DFT results

compound & symmetry & theory & result \\
\hline
BaZn$_2$O$_3$ (barium zinc oxide) & Immm, #71 & HSE06 & calculated least direct gap 3.68 eV; calculated band gap with spin-orbit coupling 3.14 eV; density 6.57 g/cm³; energy above competing phases 44 meV/atom \\
MgGa$_2$SiN$_4$ & I$\bar{4}$2m, #121 & HSE06 & calculated least direct gap 4.41 eV; calculated band gap with spin-orbit coupling 4.22 eV \\
CaZn$_2$As$_2$ (calcium zinc arsenide) & P$\bar{3}$m1, #164 & HSE06 & calculated least direct gap 1.26 eV; calculated band gap with spin-orbit coupling 1.15 eV \\
LaAlS$_3$ (lanthanum aluminum sulfide) & Pnma, #62 & HSE06 & calculated least direct gap 1.44 eV; calculated band gap with spin-orbit coupling 1.43 eV \\